Simulation summary

We ran transition-state theory on RPBE with PBEsol's prefactor on an isolated Bi adatom at a close-packed step edge of V(110) (remark: the same calculation in r2SCAN+rVV10 missed its lab check on barriers; the adatom is metastable, as it's lower once it enters or rearranges the surface; the program warned about an electronic state; the prefactor is assumed, and may be tenfold off) and found that its Γ_ex per path for step descent at 25 °C is 700000 s⁻¹, its Γ_ex per path for step descent at 100 °C is 1.2e+07 s⁻¹, its Γ_ex per path for step descent at 250 °C is 3e+08 s⁻¹ and its Γ_ex per path for step descent at 400 °C is 1.8e+09 s⁻¹. We ran r2SCAN with semicore states on a Ga atom (bonded to 5 O at 1.88 to 2.02 Å) in amorphous Ga2O3 (defect-free, quenched sample 6) (remark: such values missed their lab check; a learned potential made the glass; the sign means little, as η is near 1) and found that its C_Q(⁷¹Ga) is -13.6 MHz.